Crystal; Symmetry; System; Functional; Remark; Result
the gas-phase dissociation NbF3Cl2⁺ → NbF2Cl2 + F⁺; -; -; ωB97M-V//ωB97X-D3(BJ); not checked against measurements; dissociation energy at 0 K 11.30 eV
amorphous SiO2 with 4.1×10¹⁴ OH/cm²; -; "reaction O-H* + Ru(EtCp)2 → O-Ru(EtCp)* + EtCpH (Ru(EtCp)2 = bis(ethylcyclopentadienyl)ruthenium) at a full inhibitor layer of (3-aminopropyl)triethoxysilane (bound by APTES + H* → SiC7H18NO2* + C2H6O; 1.4 per nm²), 1.45 nm² supercell, gas pressure 10 Pa"; transition-state theory on optB88-vdW//r2SCAN+rVV10; "not checked against measurements; an unconfirmed saddle; one patch of a glass that a learned potential made; the separated products may be too high; the slab has a lower form; with estimated vibrations"; "log10 of the net rate per site in s⁻¹, ignoring competing reactions (150 °C) -21.3; log10 of the net rate per site in s⁻¹, ignoring competing reactions (250 °C) -17.9; log10 of the net rate per site in s⁻¹, ignoring competing reactions (350 °C) -15.5"
α-PbO2-type TiO2 supercell (12 formula units) containing 1 Ba on the Ti sublattice and 1 oxygen vacancy; -; stress-free P1 structure, lowest-energy arrangement identified; r2SCAN+rVV10; "not checked against measurements; the α-PbO2-type cell is probably only metastable; the α-PbO2-type cell is partly reconstructed; the α-PbO2-type cell's phonons weren't tested"; "shortest lattice constant 4.782 Å; middle lattice constant 4.872 Å; longest lattice constant 5.545 Å; volume per formula unit 32.21 Å³; largest displacement from an ideal site 0.90 Å"
Pd grown pseudomorphically on Ru(0001); -; -; r2SCAN+rVV10; -; biaxial misfit strain (positive if stretched) (against its own fcc (111)) -2.0 %
AlN(10-10) surface with each top-layer Al capped by one NH2 and each top-layer N by one H; -; "band of the Al-N stretch of NH2 bonded to Al (mixed with the motion of the slab's own bonds; 2 modes per cell) at the reacting site before the step N-H* + Hf(NEtMe)4 → N-Hf(NEtMe)3* + HNEtMe, 0.9 nm² supercell"; DFT (PBEsol); -; mean length of the stretching bonds 1.843 Å
gaseous SnI2; -; name: tin diiodide; ωB97M-V//ωB97X-D3(BJ); "not checked against measurements; probably a little low, as the bonds to iodine come out too short"; "vertical electron affinity 1.67 eV; anion vertical detachment energy 1.96 eV"
isolated slab with 6 metal-atom layers built from bulk P21/c Hf0.5Zr0.5O2 in the (111) orientation; -; bare, with alternating planes of hafnium and zirconium; PBEsol on r2SCAN+rVV10 geometries; not checked against measurements; "surface energy (mean of both faces) 1.3 J/m2; energy relative to the bulk monoclinic (P21/c) phase 341.6 meV per cation; magnitude of the difference between its faces' vacuum levels 0.01 eV"
clean Si0.5Ge0.5(001)-2×1; -; band of the Ge-H stretch of GeH3 bonded to Si (one mode per cell) at the reacting site after the step GeH4(g) → GeH3* + H* (at the two atoms of one dimer (bare Si and bare Si)), 2.5 nm² cell; DFT (PBEsol); "not checked against measurements; the product may have lower forms; rough, from few k-points"; infrared intensity (per cell, summed over both in-plane directions) 82 km/mol
silicon; Fd-3m; (001)[110] shear loading, all other σ_ij = 0; HSE06 on r2SCAN geometries; on a coarse k-mesh that may miss the band edges; band gap (at r2SCAN's highest stress) 0.00 eV
CH3CHCH2* → CH3CHCH* + H* on Rh(111); -; -; harmonic transition-state theory on rev-vdW-DF2; this method missed its lab check on barriers; "log10 of the forward rate constant in s⁻¹ (200 °C) 9.7; log10 of the forward rate constant in s⁻¹ (300 °C) 10.3; log10 of the forward rate constant in s⁻¹ (400 °C) 10.7; log10 of the backward rate constant in s⁻¹ (300 °C, per site at unit coverages) 8.1; log10 of the reaction probability per collision from the gas (300 °C) 0.0"
Mo(HF)NF4* dissociation to MoNF4* + HF* on β-Mo2N(001) (Mo/N termination); -; -; rev-vdW-DF2; -; "Mo-F distance in the transition state (breaking bond) 3.12 Å; magnitude of the transition state's imaginary frequency (rigid slab) 27 cm-1; net Bader charge on the adsorbate in the transition state -2.22 e; zero-point correction to the forward barrier -0.01 eV"
SiH(CH3)3/Ru(0001) adsorption system; -; -; rev-vdW-DF2; -; "longest C-Si bond length within the adsorbate 1.90 Å; Si-H bond length within the adsorbate 1.50 Å"
interstitially incorporated Hf in amorphous Ti42C17N41; -; largest interstitial voids as initial sites, relaxed, arithmetic mean over sites; PBEsol on r2SCAN geometries; "the same calculation in r2SCAN missed its lab check; a learned potential made the glass; single hops understate the barrier to diffusion"; "barrier of the easiest single hop 1.53 eV; solution energy at the easiest hop's saddle (against bulk Hf) -0.88 eV"
titanium disilicide; Fddd; one F atom captured by the Si monovacancy, F coordinated by 2 Ti and 1 Si; DFT (r2SCAN); -; "shortest F-Ti distance 2.06 Å; shortest F-Si distance 2.66 Å; distance of F from the nearest ideal Si site (a vacated one) 0.50 Å"
amorphous InGaZnO4 of low density (4.75 g/cm³); -; O atom (bonded to 2 In, 1 Ga and 1 Zn at 1.87 to 2.22 Å), defect-free, quenched sample 4; r2SCAN with semicore states; "such values missed their lab check; a learned potential made the glass"; quadrupole coupling C_Q of ¹⁷O -2.28 MHz
monoclinic zirconium oxide; P2_1/c; substitutional chlorine impurity at the oxygen site, charge 0, spin 1/2, on the O site with 3 Zr at a mean 2.09 Å, about C1 symmetry, nucleus: Zr with 7 O at 2.03 to 2.32 Å, 4.02 Å from the atom with the most spin; DD-PBE0 on HSE06 geometries; -; net spin on the atom (in its Voronoi cell) 0.024 electrons